Calculated properties

We ran HISS on an O vacancy defect near the polar-face SiO2/4H-SiC interface, model no. 3 (2.3 Å into the amorphous SiO2 from interface 2, the C face, (000-1), of 4H-SiC against SiO2, at a site bonded to 2 Si) (remark: one site in one model; a metastable level in HSE06; the same calculation in HSE06 missed its lab check) and found that its ε(+2/+1) − E_VBM, 4H-SiC is 0.26 eV.